At the SevenNet-0 (machine-learned potential) level, SnSi2O6 [C222] shows an energy of formation of -2.3 eV per atom. According to PET-OMat-S (machine-learned potential), the lanthanum nickel gallium antimonide La2NiGaSb4 [P-4m2] has an energy of formation of -0.7 eV per atom.